DFT results

[r2SCAN+rVV10] Hg2IBr3 (Pmm2): theoretical least direct gap = 1.29 eV, theoretical band gap with spin-orbit coupling = 1.13 eV
[HSE] K2ZrF6 (Cmcm): theoretical least direct gap = 8.26 eV, theoretical band gap with spin-orbit coupling = 8.23 eV
[HSE] Ba4PSe2Br (P2/m): theoretical least direct gap = 1.18 eV, theoretical band gap with spin-orbit coupling = 1.16 eV
[HSE] Al4Sb2O9 (Pbam): theoretical least direct gap = 4.23 eV, theoretical band gap with spin-orbit coupling = 4.12 eV, theoretical least direct gap with spin-orbit coupling = 4.21 eV
[HSE] CsAuS2 (P4/mbm): theoretical least direct gap = 2.46 eV, theoretical band gap with spin-orbit coupling = 2.01 eV, theoretical least direct gap with spin-orbit coupling = 2.48 eV
[HSE] Cr2P3O12 (R-3): theoretical least direct gap = 0.64 eV
[HSE] C10H18Cu2N4O10 (P-1): theoretical least direct gap = 4.12 eV
[HSE] potassium hexabromoplatinate(IV) (C2/m): theoretical least direct gap = 2.27 eV, theoretical band gap with spin-orbit coupling = 2.17 eV, theoretical least direct gap with spin-orbit coupling = 2.28 eV
[HSE] MgBiBaF7 (P21/c): theoretical least direct gap = 6.94 eV, theoretical band gap with spin-orbit coupling = 5.91 eV, theoretical least direct gap with spin-orbit coupling = 5.92 eV
[r2SCAN+U+rVV10] Fe2NiI6Br2 (P-3): theoretical least direct gap = 1.53 eV, theoretical band gap with spin-orbit coupling = 0.83 eV
[HSE] Na2MnInCl6 (R3): theoretical least direct gap = 2.59 eV
[HSE] Al2CuKCl8 (R-3): theoretical least direct gap = 4.52 eV, theoretical band gap with spin-orbit coupling = 4.43 eV